Simulation summary

Formula; Space group; Theory; Remark; Energy of mixing from Pb2ZrTiO6 and Sr2ZrTiO6 in the Pmm2 structure [meV/atom]
SrPbZrTiO6; Pm, #6; DFT (PBEsol); doubtful: it includes the strain energy of another functional's geometry; -5.771